DFT results

tetragonal La1 Ru1 Sc1 Si2 (I-4m2)
functional: r²SCAN
La 5d PDOS at EF (states/eV/La atom): 0.63
La 4f PDOS at EF (states/eV/La atom): 0.060
Sc 3d PDOS at EF (states/eV/Sc atom): 0.36
Ru 4d PDOS at EF (states/eV/Ru atom): 0.83
Si 3p PDOS at EF (states/eV/Si atom): 0.25

tetragonal ordered BaPd2In0.5Ga1.5 (P-4m2)
functional: r²SCAN
maximum ρλ over the transport axes: 31.1 ×10⁻¹⁶ Ω m²

orthorhombic Ge1 La1 Pt2 (Pnma)
functional: r²SCAN
Im ε_inter at ħω = 0.5 eV: 38
Im ε_inter at ħω = 0.75 eV: 28
Im ε_inter at ħω = 1 eV: 28
Im ε_inter at ħω = 1.25 eV: 29
Im ε_inter at ħω = 1.5 eV: 24
Im ε_inter at ħω = 2 eV: 25

monoclinic Cr2 Ga2 V1 (C2/m)
functional: r²SCAN
logarithmic volume derivative of the magnetic moment: 1.01
bulk modulus B: 103 GPa